Task: estimate the r²SCAN result for CaCuO2 (#59).
Answer: formation energy per atom -1.91 eV/atom

Q: What does SG4 give for WHf2Si2C5 (#160) (remark: doubtful: it includes the strain energy of another functional's geometry)?
A: The formation energy per atom is 0.13 eV/atom.

Task: estimate the r2SCAN+rVV10 result for Pb2ZnWO6 (#225).
Answer: formation energy per atom -1.86 eV/atom

Task: estimate the r2SCAN+rVV10 result for Cu2MoSe4 (I-42m).
Answer: formation energy per atom -0.40 eV/atom

Q: What does MACE-MPA-0 (machine-learned potential) give for Pb4Hf3O10 (#139)?
A: The formation energy per atom is -2.51 eV/atom.

Q: What does WC give for AgZnSbSe2 (#11) (remark: doubtful: it includes the strain energy of another functional's geometry)?
A: The formation energy per atom is 0.04 eV/atom.

Task: estimate the RPA@r2SCAN result for AgAsF4 (#123).
Answer: formation energy per atom -1.53 eV/atom

Task: estimate the WC result for Ca3LaPd4 (P4/mmm) (remark: doubtful: it includes the strain energy of another functional's geometry).
Answer: formation energy per atom -0.67 eV/atom

Q: What does PET-OMat-S (machine-learned potential) give for NiAgPt5 (#160)?
A: The formation energy per atom is 0.02 eV/atom.

Task: estimate the SCAN+rVV10 result for YScCu2O2Se2 (#99) (remark: doubtful: it includes the strain energy of another functional's geometry).
Answer: formation energy per atom -2.14 eV/atom

Task: estimate the MACE-MPA-0 (machine-learned potential) result for Sr2PtNi3 (#166).
Answer: formation energy per atom -0.27 eV/atom

Q: What does r²SCAN give for WAsBi (#139) (remark: doubtful: it includes the strain energy of another functional's geometry)?
A: The formation energy per atom is 0.18 eV/atom.

Task: estimate the r2SCAN+D4 result for ordered Mg0.8Zn0.2S (#166).
Answer: formation energy per atom -1.55 eV/atom

Task: estimate the HSE06 result for Pb4MgSe3Te2 (#166).
Answer: formation energy per atom -0.66 eV/atom

Task: estimate the r²SCAN result for Co7Ag (#187).
Answer: formation energy per atom 0.19 eV/atom

Q: What does PBEsol+D3(BJ) give for Ba2BiBr (#166) (remark: doubtful: it relaxed to a cell whose proportions differ from the given one's by over 8%)?
A: The formation energy per atom is -1.72 eV/atom.

Task: estimate the LDA result for LaNbB4 (#191).
Answer: formation energy per atom -0.65 eV/atom

Q: What does MS0 give for V2TaGe6 (#21) (remark: doubtful: it includes the strain energy of another functional's geometry)?
A: The formation energy per atom is -0.24 eV/atom.

Q: What does mBEEF give for Cd3Y3AgCuZn (#174) (remark: doubtful: it includes the strain energy of another functional's geometry)?
A: The formation energy per atom is -0.43 eV/atom.

Task: estimate the MACE-MPA-0 (machine-learned potential) result for Ag4Sn (#166).
Answer: formation energy per atom 0.06 eV/atom

Q: What does GGA-PBEsol give for Cs2InCl5 (P4/mmm)?
A: The formation energy per atom is -1.69 eV/atom.

Task: estimate the GGA-PBEsol result for La3TiAl2O9 (P-3m1).
Answer: formation energy per atom -3.38 eV/atom

Task: estimate the r²SCAN result for Sc4PtCo2Ga (R-3m).
Answer: formation energy per atom -0.71 eV/atom

Task: estimate the HSE06 result for InBiSb2O8 (#82).
Answer: formation energy per atom -1.32 eV/atom

Q: What does RPA@r2SCAN give for ZrScP4 (#191)?
A: The formation energy per atom is -0.36 eV/atom.

Q: What does PET-OMat-S (machine-learned potential) give for Mo5Ni2 (C2/m)?
A: The formation energy per atom is 0.18 eV/atom.

Q: What does LDA give for TiCuB (#164) (remark: doubtful: it includes the strain energy of another functional's geometry)?
A: The formation energy per atom is -0.45 eV/atom.

Q: What does LDA give for NbMo (#166)?
A: The formation energy per atom is 0.27 eV/atom.

Task: estimate the GGA-PBEsol result for VZrCN (#160).
Answer: formation energy per atom -1.09 eV/atom

Q: What does RPA@r2SCAN give for MoNi2Ga (#123)?
A: The formation energy per atom is -0.17 eV/atom.

Task: estimate the vdW-DF-cx result for Ca3SnSe4 (P4/mmm).
Answer: formation energy per atom -1.79 eV/atom

Q: What does GGA-PBEsol give for Cs3RbBr4 (Im-3m)?
A: The formation energy per atom is -1.87 eV/atom.